First-principles data

1. CsZnN (Cmcm): r²SCAN total magnetic moment per atom 0.00 μB/atom
2. LiFeS$_2$ (I$\bar{4}$2d): r2SCAN+rVV10 total magnetic moment per atom 0.00 μB/atom